Relaxed structures from a DFT study of Ti on C's site at the 90° Shockley partial in C (Fd-3m)

They can include metastable forms and reference structures, such as a clean host or a free molecule. Learned potentials proposed many of the starting structures, and made any amorphous part.

The defect in the dipole's cell (C575Ti), relaxed in r2SCAN:
576
Lattice="12.3639 -12.4029 0.0097 13.8274 12.4029 -0.0127 0 0 10.0687" pbc="T T T"
C 12.92 -10.563 0.016
C 14.332 -10.033 0.017
C 9.909 -8.519 0.012
C 14.274 -8.49 0.012
C 11.361 -7.989 0.012
C 15.697 -7.96 0.009
C 6.93 -6.462 0.012
C 11.339 -6.438 0.009
C 15.684 -6.435 0.007
C 8.399 -5.926 0.004
C 12.798 -5.924 0.009
C 12.819 -4.38 0.008
C 17.144 -4.411 0.007
C 14.286 -3.875 0.006
C 18.59 -3.926 0.018
C 5.406 -3.847 0.004
C 9.898 -3.842 0.006
C 18.63 -2.398 0.026
C 22.822 -2.417 -0.001
C 9.961 -2.289 0.008
C 14.356 -2.334 0.004
C 2.359 -1.81 0.015
C 11.479 -1.792 0.007
C 2.192 -0.243 0.032
C 11.631 -0.248 0.017
C 0.702 0.271 0.015
C 4.978 0.319 0.046
C 13.119 0.253 0.003
C 13.257 1.797 0.005
C 22.368 1.765 0.006
C 4.83 1.893 0.007
C 8.996 1.927 0.018
C 19.263 2.226 0.033
C 14.751 2.298 0.001
C 23.805 2.336 0.004
C 10.43 2.373 0.006
C 14.823 3.844 0.002
C 19.276 3.811 0.015
C 10.484 3.899 0.005
C 11.932 4.39 0.003
C 16.311 4.357 0.003
C 20.762 4.351 0.006
C 7.632 5.946 -0.002
C 11.954 5.924 0.002
C 16.333 5.92 0.001
C 9.075 6.436 0.011
C 13.405 6.437 0
C 17.803 6.442 0.003
C 9.073 7.947 0.024
C 13.384 7.985 -0.002
C 17.774 8.011 -0.002
C 10.5 8.465 -0.003
C 14.823 8.509 -0.002
C 14.755 10.058 -0.003
C 11.852 10.55 -0.011
C 20.071 -1.933 0.114
C 8.775 0.445 0.174
C 20.401 -0.454 0.408
C 7.272 0.457 0.842
C 21.891 -0.442 1.086
C 6.944 1.943 1.138
C 7.665 -3.813 1.234
C 7.676 -2.232 1.203
C 9.265 -1.741 1.249
C 18.101 -0.324 1.232
C 15.303 0.227 1.236
C 24.734 0.257 1.245
C 15.457 1.762 1.247
C 8.325 2.473 1.248
C 5.477 4.458 1.23
C 14.128 5.923 1.225
C 15.6 6.441 1.249
C 12.586 10.044 1.249
C 10.746 -10.579 1.268
C 12.172 -10.045 1.272
C 12.105 -8.501 1.27
C 16.421 -8.469 1.261
C 9.148 -8.024 1.27
C 13.542 -7.979 1.27
C 9.131 -6.448 1.266
C 13.523 -6.438 1.267
C 17.835 -6.439 1.253
C 19.276 -5.957 1.263
C 6.191 -5.939 1.267
C 10.604 -5.925 1.268
C 14.968 -5.925 1.266
C 19.287 -4.457 1.275
C 10.619 -4.365 1.267
C 14.991 -4.392 1.265
C 6.175 -4.346 1.259
C 20.717 -3.966 1.311
C 12.104 -3.861 1.267
C 16.443 -3.896 1.264
C 20.715 -2.47 1.349
C 16.506 -2.361 1.261
C 3.131 -2.317 1.274
C 12.173 -2.316 1.268
C 17.955 -1.883 1.269
C 22.111 -1.939 1.258
C 4.591 -1.759 1.282
C 13.664 -1.812 1.262
C 13.802 -0.271 1.255
C 4.435 -0.197 1.343
C 9.516 -0.192 1.312
C 2.889 0.297 1.303
C 10.974 0.278 1.283
C 19.906 1.696 1.334
C 11.102 1.827 1.268
C 2.709 1.859 1.268
C 21.536 2.222 1.27
C 12.568 2.321 1.264
C 16.987 2.266 1.252
C 4.097 2.405 1.259
C 17.045 3.825 1.255
C 21.496 3.82 1.262
C 12.638 3.863 1.259
C 8.342 3.958 1.257
C 18.54 4.335 1.271
C 9.781 4.423 1.261
C 14.109 4.364 1.251
C 9.793 5.935 1.266
C 18.553 5.923 1.258
C 11.234 6.439 1.261
C 11.223 7.968 1.261
C 15.571 7.997 1.254
C 12.648 8.498 1.256
C 17.025 8.53 1.257
C 14 10.575 1.252
C 13.849 12.145 1.253
C 19.553 0.156 1.469
C 7.37 -0.159 2.317
C 22.485 0.206 2.44
C 6.202 2.47 2.434
C 12.923 -10.561 2.53
C 14.334 -10.03 2.533
C 9.905 -8.524 2.527
C 14.274 -8.491 2.528
C 11.359 -7.992 2.527
C 15.698 -7.966 2.524
C 6.924 -6.464 2.527
C 11.338 -6.44 2.526
C 15.684 -6.441 2.523
C 8.395 -5.923 2.521
C 12.798 -5.925 2.526
C 17.12 -5.939 2.517
C 12.819 -4.381 2.525
C 17.136 -4.429 2.523
C 8.397 -4.339 2.512
C 18.574 -3.963 2.527
C 14.285 -3.875 2.523
C 5.437 -3.816 2.523
C 9.892 -3.836 2.526
C 18.594 -2.479 2.537
C 22.819 -2.396 2.523
C 9.944 -2.279 2.53
C 14.355 -2.334 2.52
C 5.393 -2.217 2.514
C 2.352 -1.81 2.527
C 11.473 -1.789 2.531
C 15.82 -1.839 2.517
C 7.021 -1.698 2.45
C 15.949 -0.292 2.502
C 24.026 -0.276 2.474
C 2.187 -0.239 2.537
C 11.624 -0.248 2.545
C 17.407 0.183 2.473
C 0.708 0.274 2.519
C 13.122 0.254 2.528
C 17.664 1.732 2.535
C 13.261 1.795 2.519
C 22.335 1.766 2.502
C 4.805 1.943 2.525
C 8.963 1.875 2.516
C 10.414 2.349 2.523
C 14.761 2.283 2.503
C 23.795 2.327 2.51
C 14.836 3.809 2.495
C 10.473 3.886 2.519
C 6.197 3.965 2.471
C 16.324 4.35 2.508
C 20.759 4.348 2.525
C 11.928 4.382 2.517
C 7.625 4.453 2.507
C 11.95 5.915 2.515
C 16.371 5.923 2.494
C 7.625 5.953 2.514
C 9.06 6.436 2.521
C 13.416 6.425 2.47
C 17.823 6.447 2.506
C 9.071 7.944 2.542
C 13.386 7.99 2.512
C 17.786 8.028 2.511
C 10.494 8.473 2.522
C 14.821 8.511 2.51
C 14.752 10.061 2.51
C 11.838 10.576 2.495
C 19.975 -1.946 2.646
C 8.822 0.315 2.553
C 19.254 2.23 2.581
C 19.269 3.811 2.55
C 5.028 0.447 2.697
C 19.649 -0.46 2.943
C 6.518 0.453 3.375
C 14.271 5.81 3.53
C 18.147 -0.452 3.612
C 21.942 -0.312 3.738
C 6.845 1.931 3.669
C 14.131 4.335 3.736
C 15.629 6.421 3.733
C 12.572 10.084 3.742
C 10.737 -10.581 3.782
C 12.168 -10.047 3.787
C 12.103 -8.502 3.787
C 16.42 -8.463 3.788
C 9.158 -8.007 3.787
C 13.541 -7.98 3.787
C 9.137 -6.442 3.782
C 13.522 -6.44 3.785
C 17.839 -6.439 3.774
C 6.184 -5.94 3.786
C 10.606 -5.921 3.784
C 14.966 -5.928 3.783
C 19.278 -5.949 3.786
C 6.172 -4.35 3.779
C 10.621 -4.365 3.783
C 14.988 -4.398 3.782
C 19.288 -4.446 3.796
C 20.721 -3.956 3.818
C 12.106 -3.861 3.783
C 16.435 -3.906 3.78
C 7.659 -3.815 3.77
C 16.491 -2.382 3.779
C 3.122 -2.322 3.779
C 12.177 -2.317 3.784
C 7.667 -2.23 3.751
C 17.924 -1.934 3.768
C 22.086 -1.888 3.777
C 4.559 -1.759 3.777
C 13.667 -1.811 3.78
C 9.225 -1.743 3.808
C 13.805 -0.267 3.782
C 4.286 -0.188 3.839
C 15.294 0.234 3.769
C 2.841 0.296 3.804
C 10.925 0.283 3.817
C 24.727 0.259 3.751
C 11.09 1.823 3.787
C 15.449 1.776 3.776
C 2.705 1.865 3.785
C 12.566 2.319 3.778
C 16.968 2.279 3.776
C 21.583 2.295 3.791
C 4.098 2.422 3.786
C 8.285 2.389 3.758
C 17.036 3.833 3.777
C 21.526 3.85 3.781
C 8.321 3.918 3.765
C 12.634 3.861 3.771
C 18.531 4.345 3.791
C 9.763 4.399 3.774
C 5.481 4.455 3.752
C 9.758 5.927 3.763
C 18.541 5.925 3.779
C 11.191 6.427 3.766
C 11.213 7.97 3.776
C 15.565 7.998 3.763
C 17.018 8.526 3.771
C 12.631 8.559 3.757
C 14.004 10.591 3.763
C 13.856 12.153 3.758
C 20.713 -2.45 3.851
C 9.369 -0.199 3.857
C 20.129 1.723 3.856
C 20.494 0.178 3.988
C 6.425 -0.179 4.83
C 12.92 -10.56 5.05
C 9.909 -8.519 5.047
C 14.275 -8.489 5.046
C 11.36 -7.989 5.046
C 15.698 -7.959 5.043
C 6.924 -6.462 5.046
C 11.339 -6.438 5.044
C 15.686 -6.434 5.042
C 8.396 -5.926 5.038
C 12.798 -5.924 5.043
C 17.126 -5.929 5.036
C 12.819 -4.38 5.042
C 17.145 -4.411 5.041
C 8.402 -4.348 5.028
C 14.286 -3.874 5.041
C 5.402 -3.848 5.038
C 9.898 -3.843 5.04
C 22.819 -2.41 5.033
C 5.342 -2.291 5.028
C 9.96 -2.289 5.042
C 14.356 -2.332 5.039
C 2.372 -1.787 5.05
C 11.479 -1.792 5.041
C 15.829 -1.838 5.032
C 6.796 -1.725 4.962
C 15.998 -0.298 5.002
C 24.078 -0.272 5.013
C 17.554 0.188 4.962
C 22.634 0.2 4.979
C 0.704 0.278 5.05
C 13.119 0.256 5.037
C 17.702 1.734 5.01
C 13.257 1.801 5.039
C 22.366 1.767 5.041
C 4.83 1.894 5.041
C 14.751 2.304 5.035
C 23.805 2.336 5.039
C 6.204 2.449 4.967
C 10.416 2.356 5.04
C 14.832 3.847 5.036
C 19.272 3.813 5.05
C 10.462 3.865 5.039
C 6.194 3.955 5.001
C 7.626 4.442 5.023
C 11.896 4.361 5.037
C 16.313 4.354 5.037
C 20.759 4.351 5.04
C 11.716 5.84 5.038
C 7.628 5.947 5.032
C 16.332 5.908 5.036
C 9.064 6.438 5.045
C 17.796 6.44 5.038
Ti 13.461 6.467 5.034
C 17.768 8.009 5.032
C 13.354 8.295 5.031
C 10.493 8.47 5.031
C 14.83 8.564 5.032
C 14.779 10.096 5.032
C 11.843 10.568 5.023
C 14.333 -10.031 5.051
C 18.591 -3.926 5.052
C 18.63 -2.397 5.061
C 20.072 -1.933 5.149
C 2.2 -0.23 5.067
C 11.63 -0.248 5.051
C 4.978 0.319 5.08
C 8.988 1.916 5.052
C 19.261 2.227 5.068
C 9.068 7.949 5.058
C 8.769 0.439 5.209
C 20.401 -0.453 5.442
C 7.269 0.453 5.878
C 21.892 -0.44 6.122
C 7.675 -2.233 6.238
C 6.941 1.941 6.174
C 10.745 -10.579 6.304
C 12.172 -10.044 6.307
C 12.105 -8.5 6.305
C 16.422 -8.468 6.296
C 9.148 -8.024 6.305
C 13.542 -7.979 6.304
C 9.13 -6.448 6.3
C 13.524 -6.438 6.302
C 17.837 -6.439 6.289
C 19.277 -5.956 6.301
C 6.185 -5.939 6.304
C 10.603 -5.925 6.302
C 14.969 -5.924 6.3
C 19.287 -4.456 6.311
C 10.619 -4.365 6.301
C 14.992 -4.391 6.299
C 6.172 -4.347 6.294
C 20.716 -3.966 6.348
C 12.104 -3.861 6.302
C 16.444 -3.895 6.298
C 7.663 -3.813 6.268
C 16.506 -2.359 6.295
C 3.132 -2.313 6.31
C 12.173 -2.315 6.302
C 17.956 -1.883 6.303
C 22.112 -1.937 6.295
C 4.591 -1.758 6.319
C 13.664 -1.811 6.297
C 9.264 -1.742 6.284
C 13.801 -0.268 6.29
C 18.1 -0.323 6.266
C 9.514 -0.194 6.347
C 15.301 0.233 6.274
C 2.891 0.302 6.34
C 10.973 0.277 6.318
C 24.733 0.258 6.284
C 11.099 1.823 6.304
C 15.455 1.772 6.29
C 2.71 1.861 6.304
C 21.535 2.223 6.305
C 12.567 2.321 6.302
C 16.985 2.269 6.29
C 4.098 2.406 6.294
C 8.321 2.469 6.284
C 17.042 3.827 6.297
C 21.494 3.82 6.296
C 12.634 3.861 6.305
C 8.338 3.955 6.295
C 14.131 4.336 6.336
C 18.536 4.335 6.309
C 9.773 4.418 6.302
C 5.478 4.459 6.265
C 9.763 5.937 6.323
C 18.543 5.922 6.301
C 11.192 6.433 6.308
C 15.629 6.423 6.336
C 11.213 7.977 6.294
C 15.566 8.001 6.301
C 17.023 8.53 6.294
C 12.631 8.559 6.306
C 12.571 10.082 6.311
C 14.001 10.59 6.295
C 13.851 12.153 6.291
C 20.715 -2.469 6.385
C 4.436 -0.195 6.378
C 19.905 1.696 6.369
C 19.552 0.156 6.503
C 14.271 5.812 6.54
C 7.368 -0.161 7.352
C 8.397 -4.339 7.546
C 7.021 -1.699 7.486
C 15.949 -0.292 7.537
C 24.026 -0.276 7.522
C 17.407 0.183 7.508
C 22.486 0.207 7.478
C 22.335 1.766 7.537
C 23.795 2.327 7.545
C 6.201 2.47 7.47
C 6.197 3.965 7.508
C 7.625 4.452 7.545
C 14.752 10.061 7.549
C 12.923 -10.561 7.567
C 14.334 -10.03 7.569
C 9.905 -8.524 7.561
C 14.274 -8.491 7.563
C 11.359 -7.992 7.562
C 15.698 -7.966 7.559
C 6.924 -6.464 7.563
C 11.338 -6.44 7.56
C 15.684 -6.441 7.558
C 8.394 -5.923 7.555
C 12.798 -5.925 7.56
C 17.12 -5.939 7.553
C 12.819 -4.381 7.559
C 17.136 -4.429 7.557
C 18.574 -3.963 7.562
C 14.285 -3.875 7.557
C 5.437 -3.816 7.558
C 9.892 -3.836 7.56
C 18.595 -2.479 7.571
C 22.819 -2.396 7.563
C 9.944 -2.279 7.565
C 14.355 -2.334 7.554
C 5.393 -2.217 7.55
C 2.352 -1.81 7.564
C 11.472 -1.789 7.566
C 15.82 -1.839 7.55
C 2.187 -0.24 7.573
C 11.624 -0.248 7.581
C 0.708 0.274 7.557
C 8.821 0.315 7.588
C 13.122 0.254 7.565
C 17.663 1.732 7.571
C 13.26 1.795 7.56
C 4.805 1.943 7.561
C 8.963 1.875 7.552
C 19.254 2.23 7.617
C 10.414 2.349 7.56
C 14.761 2.283 7.566
C 14.836 3.809 7.575
C 19.269 3.811 7.586
C 10.473 3.886 7.558
C 16.324 4.35 7.562
C 20.759 4.347 7.56
C 11.928 4.382 7.558
C 11.95 5.915 7.559
C 16.37 5.923 7.574
C 7.625 5.953 7.56
C 9.06 6.436 7.575
C 13.415 6.425 7.6
C 17.823 6.447 7.567
C 9.071 7.944 7.582
C 13.386 7.989 7.553
C 17.786 8.028 7.552
C 10.494 8.473 7.559
C 14.821 8.511 7.553
C 11.838 10.576 7.552
C 19.975 -1.946 7.681
C 5.027 0.447 7.732
C 19.649 -0.46 7.977
C 6.518 0.453 8.411
C 18.147 -0.453 8.646
C 6.846 1.932 8.705
C 10.738 -10.582 8.818
C 12.168 -10.047 8.822
C 12.103 -8.502 8.822
C 16.419 -8.463 8.823
C 9.159 -8.007 8.821
C 13.54 -7.98 8.821
C 9.139 -6.442 8.816
C 13.522 -6.44 8.819
C 17.837 -6.439 8.81
C 6.19 -5.94 8.823
C 10.607 -5.921 8.818
C 14.966 -5.928 8.817
C 19.276 -5.95 8.824
C 10.622 -4.365 8.817
C 14.988 -4.398 8.816
C 19.288 -4.447 8.832
C 6.175 -4.35 8.814
C 12.106 -3.861 8.817
C 16.435 -3.906 8.814
C 7.661 -3.814 8.804
C 16.491 -2.384 8.813
C 3.121 -2.326 8.816
C 12.177 -2.317 8.818
C 7.668 -2.23 8.786
C 17.924 -1.934 8.802
C 22.086 -1.89 8.814
C 4.559 -1.76 8.814
C 13.667 -1.812 8.815
C 9.226 -1.742 8.844
C 13.805 -0.27 8.817
C 21.941 -0.314 8.774
C 15.296 0.228 8.806
C 2.839 0.291 8.841
C 24.728 0.257 8.789
C 11.093 1.827 8.823
C 15.451 1.766 8.819
C 2.705 1.862 8.821
C 12.566 2.319 8.816
C 16.97 2.276 8.815
C 21.584 2.294 8.826
C 4.097 2.421 8.821
C 8.289 2.392 8.793
C 17.039 3.832 8.818
C 21.527 3.849 8.816
C 8.325 3.921 8.802
C 12.637 3.863 8.816
C 18.535 4.344 8.829
C 9.772 4.405 8.814
C 14.109 4.362 8.821
C 5.48 4.455 8.787
C 9.787 5.926 8.82
C 14.127 5.921 8.844
C 18.551 5.926 8.821
C 11.232 6.431 8.813
C 15.599 6.439 8.82
C 11.222 7.961 8.81
C 15.569 7.994 8.811
C 12.648 8.497 8.808
C 17.021 8.525 8.808
C 12.587 10.046 8.805
C 14.003 10.575 8.805
C 13.854 12.145 8.795
C 20.722 -3.956 8.854
C 20.713 -2.45 8.887
C 4.285 -0.19 8.875
C 9.37 -0.197 8.892
C 10.925 0.285 8.852
C 20.131 1.723 8.891
C 20.495 0.177 9.023
C 6.427 -0.177 9.865
C 6.798 -1.723 9.997
C 15.999 -0.304 10.036
C 24.082 -0.28 10.047
C 17.556 0.185 9.996
C 22.635 0.196 10.013
C 17.705 1.73 10.045
C 6.204 2.45 10.002
C 6.194 3.955 10.035
C 17.124 -5.93 10.07
C 8.403 -4.348 10.062
C 5.344 -2.29 10.062
C 15.83 -1.842 10.066
C 7.627 4.443 10.058
